DFT results

When Sb2O3 (Pccn) is measured, the optical gap is 3.3 eV (orthorhombic). Sb2O3 in Pccn was studied in DD-r2SCANH, where its theoretical band gap equals 3.9 eV.

Within PET-OMAD-S (machine-learned potential), monoclinic Ca4PSbBr2 in P2/m is found to have a lowest optical phonon at the zone centre (negative if imaginary) of 34.81 cm⁻¹.

YZnGa in P63mc (at 8 GPa) was studied in HSE06 (remark: without LO-TO splitting), where its highest zone-center phonon equals 241 cm-1.

Within HSE06, trigonal ZrWSe2Te2 in P3m1 (remark: doubtful: it includes the strain energy of another functional's geometry) is found to have a formation energy of -0.6 eV/atom.